Simulation summary

With band alignment in G0W0 (on r2SCAN's bands), we obtain for the (001) Ga1 Na1 O8 Se2 surface (space group C2/m) an ionisation potential of the most stable crystal face from one-shot GW of 8.30 eV and an electron affinity from one-shot GW of 2.20 eV.

Calculations on Ru1 Sb1 Zr1 (space group F-43m) with PBEsol yield a B0 of 151 GPa.

With r2SCAN, we obtain for Na6 O4 Zn1 (space group P6_3mc) a modulus of rigidity of 30 GPa and a Young's modulus E of 79 GPa.

With HSE06, we obtain for Hg8Cd7WTe8S8 (space group P1) a calculated smallest direct gap of 0.73 eV.

With the study of adsorption in HSE06 (starting from r2SCAN's structures), we obtain for the (110) surface of Nb (space group Im-3m) a HSE06 ΔE_ads(H) of -1.06 eV, a HSE06 ΔE_ads(N) of -2.43 eV and a HSE06 adsorption energy difference ΔE_H* − ΔE_N* of 1.38 eV.

With HSEsol, we obtain for Ag16 Bi1 In15 S16 Se16 (space group C2) a magnetization M of 0.0 Bohr magnetons per atom.

Calculations on Sr3Al2O6 (space group R-3) with r2SCAN yield a D_calc of 4.06 g/cm3, an energy relative to the most stable decomposition products of 29 meV atom⁻¹ and a cohesive energy Ec of 5.88 eV/atom.

With the study of adsorption in HSE06+D4 (starting from r2SCAN's structures), we obtain for the (110) wurtz-stannite AgCd2GaS4 surface a CO adsorption energy (HSE06+D4) of -0.40 eV.

Calculations on Al2 Cu3 Gd1 (space group Cmmm) with r2SCAN yield a D_calc of 7.02 g/cm3, an energy relative to the most stable decomposition products of -9 meV atom⁻¹, a cohesive energy Ec of 4.24 eV/atom and a total DOS at the Fermi energy of 0.39 per eV per atom.

With r2SCAN, we obtain for Cu9 Mg2 Sr1 (space group P6_3/mmc) a magnetization M of 0.0 Bohr magnetons per atom.

Calculations on Ba3 I7 Tl1 (space group Cmcm) with r2SCAN+rVV10 yield a modulus of rigidity of 6 GPa and a Young's modulus E of 15 GPa.

Calculations on pyrochlore scandium pyrogermanate with HSEsol yield a calculated E_gap of 5.7 eV.